Calculated properties

r2SCAN+rVV10 gives wurtzite Al0.75Sc0.25N with Hf on 2.08% of the cation sites and C on 2.08% of the anion sites (stress-free, one quasi-random Al35Sc12HfCN47 cell, single domain) (remark: not checked against measurements) a piezoelectric stress coefficient e33 of 2.42 C m⁻², a piezoelectric stress coefficient e31 of -0.74 C m⁻², a piezoelectric stress coefficient e15 of -0.25 C m⁻² and an effective e31 of a clamped film of -2.09 C m⁻².
r2SCAN gives wurtzite-structure ZnO with 8.33% of its cation sites occupied by Ca ((0001) film, biaxial strain ε = +3%, one Zn₄₄Ca₄O₄₈ quasirandom cell, no domain walls) (remark: not checked against measurements) a piezoelectric stress coefficient e33 of 1.93 C m⁻², a piezoelectric stress coefficient e31 of -0.38 C m⁻², a piezoelectric stress coefficient e15 of -0.34 C m⁻² and an effective e31 of a clamped film of -1.74 C m⁻².
HSE06 predicts that Hf₀.₅Zr₀.₅O₂:Ti (Pca2₁, Ti on 18.8% of cation sites) (zero external stress, one Hf₁₃Zr₁₃Ti₆O₆₄ SQS supercell, one domain, index 1 for the long axis and 3 for the polar axis, pointing along P relative to fluorite) (remark: not checked against measurements) has a piezoelectric stress coefficient e33 of -2.58 C m⁻², a piezoelectric stress coefficient e31 of -4.96 C m⁻², a piezoelectric stress coefficient e32 of -2.75 C m⁻², a piezoelectric stress coefficient e15 of -0.98 C m⁻² and a piezoelectric stress coefficient e24 of 0.32 C m⁻².
r2SCAN gives lanthanum-doped Hf₀.₅Zr₀.₅O₂ in the polar Pca2_1 phase, La on 6.25% of cation sites with compensating V_O on 1.56% of O sites (Hf₁₅Zr₁₅La₂O₆₃ SQS (one configuration), (111) film, in-plane strain 0% biaxial, single domain, long axis labelled 1, polarization axis labelled 3 with its sense taken from the fluorite parent) (remark: not checked against measurements) a piezoelectric stress coefficient e33 of -1.33 C m⁻², a piezoelectric stress coefficient e31 of -1.84 C m⁻², a piezoelectric stress coefficient e32 of -1.70 C m⁻², a piezoelectric stress coefficient e15 of -0.38 C m⁻² and a piezoelectric stress coefficient e24 of 0.61 C m⁻².
r2SCAN gives wurtzite-structure AlN with 41.7% of its cation sites occupied by In (zero stress, one Al₂₈In₂₀N₄₈ special quasirandom structure (SQS), single-domain) (remark: not checked against measurements) a piezoelectric stress coefficient e33 of 1.24 C m⁻², a piezoelectric stress coefficient e31 of -0.57 C m⁻², a piezoelectric stress coefficient e15 of -0.38 C m⁻² and an effective e31 of a clamped film of -0.96 C m⁻².
r2SCAN+rVV10 gives wurtzite-structure AlN with 8.33% of its cation sites occupied by Gd ((0001) film, biaxial strain ε = +2%, one Al₄₄Gd₄N₄₈ quasirandom cell, no domain walls) (remark: not checked against measurements) a piezoelectric stress coefficient e33 of 2.02 C m⁻², a piezoelectric stress coefficient e31 of -0.53 C m⁻², a piezoelectric stress coefficient e15 of -0.20 C m⁻² and an effective e31 of a clamped film of -1.30 C m⁻².
r2SCAN gives wurtzite-structure BeO with 8.33% of its cation sites occupied by Zn (zero stress, one Be₄₄Zn₄O₄₈ special quasirandom structure (SQS), single-domain) (remark: not checked against measurements) a piezoelectric stress coefficient e33 of 0.36 C m⁻², a piezoelectric stress coefficient e31 of -0.21 C m⁻², a piezoelectric stress coefficient e15 of -0.07 C m⁻² and an effective e31 of a clamped film of -0.29 C m⁻².
r2SCAN gives terbium-doped ZrO₂ in the polar Pca2_1 phase, Tb on 6.25% of cation sites with compensating V_O on 1.56% of O sites (zero external stress, one Zr₃₀Tb₂O₆₃ SQS supercell, one domain, index 1 for the long axis and 3 for the polar axis, pointing along P relative to fluorite) (remark: not checked against measurements) a piezoelectric stress coefficient e33 of -1.03 C m⁻², a piezoelectric stress coefficient e31 of -1.12 C m⁻², a piezoelectric stress coefficient e32 of -1.62 C m⁻², a piezoelectric stress coefficient e15 of -0.10 C m⁻² and a piezoelectric stress coefficient e24 of 0.82 C m⁻².
HSE06 predicts that polar orthorhombic (Pca21) Hf0.5Zr0.5O2 with Ce on 9.38% of the cation sites (stress-free, one quasi-random Zr15Hf14Ce3O64 cell, single domain, axis 1 the long one and 3 along the polarization as counted from fluorite) (remark: not checked against measurements) has a piezoelectric stress coefficient e33 of -1.43 C m⁻², a piezoelectric stress coefficient e31 of -1.89 C m⁻², a piezoelectric stress coefficient e32 of -1.56 C m⁻², a piezoelectric stress coefficient e15 of -0.29 C m⁻² and a piezoelectric stress coefficient e24 of 0.59 C m⁻².
LDA gives wurtzite AlN co-doped with Ca (12.5% of cation sites) and Si (12.5% of cation sites) (zero stress, one Al₃₆Ca₆Si₆N₄₈ special quasirandom structure (SQS), single-domain) (remark: not checked against measurements) a piezoelectric stress coefficient e33 of 1.57 C m⁻², a piezoelectric stress coefficient e31 of -0.59 C m⁻², a piezoelectric stress coefficient e15 of -0.41 C m⁻² and an effective e31 of a clamped film of -1.17 C m⁻².
PBEsol predicts that wurtzite AlN co-doped with Ga (12.5% of cation sites) and Lu (12.5% of cation sites) (zero stress, one Al₃₆Ga₆Lu₆N₄₈ special quasirandom structure (SQS), single-domain) (remark: not checked against measurements) has a piezoelectric stress coefficient e33 of 1.65 C m⁻², a piezoelectric stress coefficient e31 of -0.64 C m⁻², a piezoelectric stress coefficient e15 of -0.34 C m⁻² and an effective e31 of a clamped film of -1.30 C m⁻².
r2SCAN predicts that barium-doped HfO₂ in the polar Pca2_1 phase, Ba on 3.12% of cation sites with compensating V_O on 1.56% of O sites (Hf₃₁BaO₆₃ SQS (one configuration), (111) film, in-plane strain +2% biaxial, single domain, long axis labelled 1, polarization axis labelled 3 with its sense taken from the fluorite parent) (remark: not checked against measurements) has a piezoelectric stress coefficient e33 of -1.67 C m⁻², a piezoelectric stress coefficient e31 of -3.41 C m⁻², a piezoelectric stress coefficient e32 of -2.02 C m⁻², a piezoelectric stress coefficient e15 of -0.65 C m⁻² and a piezoelectric stress coefficient e24 of 0.38 C m⁻².
r2SCAN+rVV10 gives polar orthorhombic (Pca21) Hf0.5Zr0.5O2 with Ge on 6.25% of the cation sites ((001) film at -3% biaxial strain, one quasi-random Hf15Zr15Ge2O64 cell, single domain, axis 1 the long one and 3 along the polarization as counted from fluorite) (remark: not checked against measurements; functionals disagree widely) a piezoelectric stress coefficient e33 of -0.49 C m⁻².
HSE06 gives wurtzite-structure Al₀.₇₅Sc₀.₂₅N with 8.33% of its cation sites occupied by Ga (zero stress, one Al₃₂Sc₁₂Ga₄N₄₈ special quasirandom structure (SQS), single-domain) (remark: not checked against measurements) a piezoelectric stress coefficient e33 of 2.13 C m⁻², a piezoelectric stress coefficient e31 of -0.68 C m⁻², a piezoelectric stress coefficient e15 of -0.27 C m⁻² and an effective e31 of a clamped film of -1.76 C m⁻².
HSE06 gives polar orthorhombic HfO₂ (space group Pca2_1) with 12.5% of the cations replaced by La and 6.25% by W (zero external stress, one Hf₂₆La₄W₂O₆₄ SQS supercell, one domain, index 1 for the long axis and 3 for the polar axis, pointing along P relative to fluorite) (remark: not checked against measurements) a piezoelectric stress coefficient e33 of -2.03 C m⁻², a piezoelectric stress coefficient e31 of -3.17 C m⁻², a piezoelectric stress coefficient e32 of -1.30 C m⁻², a piezoelectric stress coefficient e15 of -0.46 C m⁻² and a piezoelectric stress coefficient e24 of 0.08 C m⁻².
PBEsol gives wurtzite-structure ZnO with 8.33% of its cation sites occupied by Be ((0001) film, biaxial strain ε = 0%, one Zn₄₄Be₄O₄₈ quasirandom cell, no domain walls) (remark: not checked against measurements) a piezoelectric stress coefficient e33 of 1.20 C m⁻², a piezoelectric stress coefficient e31 of -0.63 C m⁻², a piezoelectric stress coefficient e15 of -0.48 C m⁻² and an effective e31 of a clamped film of -1.21 C m⁻².
LDA gives scandium-doped Hf₀.₅Zr₀.₅O₂ in the polar Pca2_1 phase, Sc on 12.5% of cation sites with compensating V_O on 3.12% of O sites (zero external stress, one Hf₁₄Zr₁₄Sc₄O₆₂ SQS supercell, one domain, index 1 for the long axis and 3 for the polar axis, pointing along P relative to fluorite) (remark: not checked against measurements; the polar phase is strongly distorted; functionals disagree widely) a piezoelectric stress coefficient e33 of -0.12 C m⁻².
LDA predicts that polar orthorhombic (Pca21) HfO2 with Lu on 6.25% of the cation sites and compensating vacancies on 1.56% of the O sites (stress-free, one quasi-random Hf30Lu2O63 cell, single domain, axis 1 the long one and 3 along the polarization as counted from fluorite) (remark: not checked against measurements) has a piezoelectric stress coefficient e33 of -1.34 C m⁻², a piezoelectric stress coefficient e31 of -1.03 C m⁻², a piezoelectric stress coefficient e32 of -1.26 C m⁻², a piezoelectric stress coefficient e15 of -0.11 C m⁻² and a piezoelectric stress coefficient e24 of 0.69 C m⁻².
PBEsol gives wurtzite ZnO co-doped with Na (4.17% of cation sites) and B (4.17% of cation sites) (zero stress, one Zn₄₄Na₂B₂O₄₈ special quasirandom structure (SQS), single-domain) (remark: not checked against measurements) a piezoelectric stress coefficient e33 of 1.17 C m⁻², a piezoelectric stress coefficient e31 of -0.58 C m⁻², a piezoelectric stress coefficient e15 of -0.48 C m⁻² and an effective e31 of a clamped film of -1.16 C m⁻².
r2SCAN gives wurtzite-structure ZnO with 16.7% of its cation sites occupied by Mg ((0001) film, biaxial strain ε = +3%, one Zn₄₀Mg₈O₄₈ quasirandom cell, no domain walls) (remark: not checked against measurements) a piezoelectric stress coefficient e33 of 1.91 C m⁻², a piezoelectric stress coefficient e31 of -0.44 C m⁻², a piezoelectric stress coefficient e15 of -0.36 C m⁻² and an effective e31 of a clamped film of -1.80 C m⁻².
PBEsol gives wurtzite-structure AlN with 33.3% of its cation sites occupied by La ((0001) film, biaxial strain ε = +2%, one Al₃₂La₁₆N₄₈ quasirandom cell, no domain walls) (remark: not checked against measurements) a piezoelectric stress coefficient e33 of 1.51 C m⁻², a piezoelectric stress coefficient e31 of -0.78 C m⁻², a piezoelectric stress coefficient e15 of -0.66 C m⁻² and an effective e31 of a clamped film of -1.46 C m⁻².
LDA predicts that wurtzite AlN with Mg on 8.33% of the cation sites and Ti on 8.33% of the cation sites ((0001) film at -3% biaxial strain, one quasi-random Al40Mg4Ti4N48 cell, single domain) (remark: not checked against measurements) has a piezoelectric stress coefficient e33 of 1.32 C m⁻², a piezoelectric stress coefficient e31 of -0.81 C m⁻², a piezoelectric stress coefficient e15 of -0.53 C m⁻² and an effective e31 of a clamped film of -1.25 C m⁻².
r2SCAN+rVV10 gives wurtzite GaN with Y on 8.33% of the cation sites (stress-free, one quasi-random Ga44Y4N48 cell, single domain) (remark: not checked against measurements) a piezoelectric stress coefficient e33 of 1.13 C m⁻², a piezoelectric stress coefficient e31 of -0.52 C m⁻², a piezoelectric stress coefficient e15 of -0.32 C m⁻² and an effective e31 of a clamped film of -0.89 C m⁻².
HSE06 gives wurtzite Al₀.₇₅Sc₀.₂₅N with 8.33% Si on the cation sublattice and 8.33% C on the anion sublattice (zero stress, one Al₃₂Sc₁₂Si₄C₄N₄₄ special quasirandom structure (SQS), single-domain) (remark: not checked against measurements) a piezoelectric stress coefficient e33 of 2.45 C m⁻², a piezoelectric stress coefficient e31 of -0.72 C m⁻², a piezoelectric stress coefficient e15 of -0.23 C m⁻² and an effective e31 of a clamped film of -2.01 C m⁻².
r2SCAN+rVV10 predicts that Hf₀.₅Zr₀.₅O₂:Ti (Pca2₁, Ti on 6.25% of cation sites) (Hf₁₅Zr₁₅Ti₂O₆₄ SQS (one configuration), (111) film, in-plane strain +3% biaxial, single domain, long axis labelled 1, polarization axis labelled 3 with its sense taken from the fluorite parent) (remark: not checked against measurements; linear only in small strains; functionals disagree widely) has a piezoelectric stress coefficient e33 of -4.78 C m⁻².
PBEsol predicts that wurtzite AlN with Mg on 16.7% of the cation sites and Zr on 16.7% of the cation sites ((0001) film at 0% biaxial strain, one quasi-random Al32Mg8Zr8N48 cell, single domain) (remark: not checked against measurements) has a piezoelectric stress coefficient e33 of 2.49 C m⁻², a piezoelectric stress coefficient e31 of -0.72 C m⁻², a piezoelectric stress coefficient e15 of -0.32 C m⁻² and an effective e31 of a clamped film of -2.15 C m⁻².
LDA gives wurtzite AlN with Y on 41.7% of the cation sites (stress-free, one quasi-random Al28Y20N48 cell, single domain) (remark: not checked against measurements) a piezoelectric stress coefficient e33 of 2.50 C m⁻², a piezoelectric stress coefficient e31 of -0.83 C m⁻², a piezoelectric stress coefficient e15 of -0.42 C m⁻² and an effective e31 of a clamped film of -2.53 C m⁻².
PBEsol predicts that terbium-doped HfO₂ in the polar Pca2_1 phase, Tb on 12.5% of cation sites with compensating V_O on 3.12% of O sites (zero external stress, one Hf₂₈Tb₄O₆₂ SQS supercell, one domain, index 1 for the long axis and 3 for the polar axis, pointing along P relative to fluorite) (remark: not checked against measurements) has a piezoelectric stress coefficient e33 of -0.68 C m⁻², a piezoelectric stress coefficient e31 of -0.03 C m⁻², a piezoelectric stress coefficient e32 of -1.00 C m⁻², a piezoelectric stress coefficient e15 of 0.26 C m⁻² and a piezoelectric stress coefficient e24 of 0.69 C m⁻².
PBEsol predicts that ZrO₂:Ce (Pca2₁, Ce on 18.8% of cation sites) (zero external stress, one Zr₂₆Ce₆O₆₄ SQS supercell, one domain, index 1 for the long axis and 3 for the polar axis, pointing along P relative to fluorite) (remark: not checked against measurements) has a piezoelectric stress coefficient e33 of -1.27 C m⁻², a piezoelectric stress coefficient e31 of -0.62 C m⁻², a piezoelectric stress coefficient e32 of -1.33 C m⁻², a piezoelectric stress coefficient e15 of -0.07 C m⁻² and a piezoelectric stress coefficient e24 of 0.82 C m⁻².
PBEsol predicts that polar Pca2₁ ZrO₂ with anion-site N at 3.12% and charge-compensating O vacancies at 1.56% of the O sites (+2% biaxially strained single-domain (111) film, Zr₃₂O₆₁N₂ cell, axes 1 and 3 along the long axis and the fluorite-referenced polarization, respectively) (remark: not checked against measurements) has a piezoelectric stress coefficient e33 of -1.14 C m⁻², a piezoelectric stress coefficient e31 of -1.88 C m⁻², a piezoelectric stress coefficient e32 of -1.69 C m⁻², a piezoelectric stress coefficient e15 of -0.29 C m⁻² and a piezoelectric stress coefficient e24 of 0.81 C m⁻².
r2SCAN+rVV10 gives wurtzite-structure Al₀.₇₅Sc₀.₂₅N with 8.33% of its cation sites occupied by Y ((0001) film, biaxial strain ε = +1%, one Al₃₂Sc₁₂Y₄N₄₈ quasirandom cell, no domain walls) (remark: not checked against measurements) a piezoelectric stress coefficient e33 of 2.64 C m⁻², a piezoelectric stress coefficient e31 of -0.72 C m⁻², a piezoelectric stress coefficient e15 of -0.24 C m⁻² and an effective e31 of a clamped film of -2.34 C m⁻².
HSE06 predicts that wurtzite GaN with Ca on 4.17% of the cation sites and Nb on 2.08% of the cation sites (stress-free, one quasi-random Ga45Ca2NbN48 cell, single domain) (remark: not checked against measurements) has a piezoelectric stress coefficient e33 of 0.84 C m⁻², a piezoelectric stress coefficient e31 of -0.40 C m⁻², a piezoelectric stress coefficient e15 of -0.28 C m⁻² and an effective e31 of a clamped film of -0.64 C m⁻².